- ordered Si0.5Ge0.25Sn0.25 (#8), -0.5% biaxial strain in the (001) plane: GFN1-xTB (tight binding) energy relative to the unstrained cell 0.605 meV/atom, mean in-plane stress, positive in tension -0.705 GPa
- B5N2P3 (#44), +2% biaxial strain in the (010) plane: PET-OMAD-S (machine-learned potential) energy relative to the unstrained cell 11.98 meV/atom, mean in-plane stress, positive in tension 9.967 GPa
- ordered Ba0.5Sr0.5ZrO3 (#123), +3% biaxial strain in the (001) plane: TPSS energy relative to the unstrained cell 26.47 meV/atom, mean in-plane stress, positive in tension 9.230 GPa
- ordered Ga0.5Al0.5As0.25P0.75 (#42), -1% uniaxial strain along [010]: SevenNet-l3i5 (machine-learned potential) energy relative to the unstrained cell 0.677 meV/atom, uniaxial stress, positive in tension -1.012 GPa
- MnVN2 (R-3m), -1% uniaxial strain along [11-20]: MACE-MPA-0 (machine-learned potential) energy relative to the unstrained cell 0.439 meV/atom, uniaxial stress, positive in tension -1.714 GPa
- barium boride (BaB6) (#221), +3% biaxial strain in the (111) plane, other dimensions held: revPBE+D3(BJ) energy relative to the unstrained cell 21.51 meV/atom, mean in-plane stress, positive in tension 9.917 GPa
- Co3Ni3Pt2 (#115), +2% biaxial strain in the (001) plane, other dimensions held: EAM (force field) energy relative to the unstrained cell 11.49 meV/atom, mean in-plane stress, positive in tension 7.509 GPa
- ordered Cd0.5Zn0.5S0.5Se0.5 (#156), -2.4% uniaxial strain along [0001]: LDA energy relative to the unstrained cell 4.160 meV/atom, uniaxial stress, positive in tension -2.364 GPa